* HfMgO3 (R-3), (10-11) surface, 13.1 Å film: HSE calculated min. direct gap 5.461 eV
* RbScS2 (R-3m), (11-20) surface, 5.7 Å film: HISS calculated min. direct gap 3.138 eV